Simulation summary

WSe₃O₁₂ (#5), +2% uniaxial strain along [001], other dimensions held by HSE → calculated band gap 1.48 eV
Cs₂AlInC₄O₁₂ (#2) by SevenNet-0 (machine-learned potential) → energy of formation -1.80 eV per atom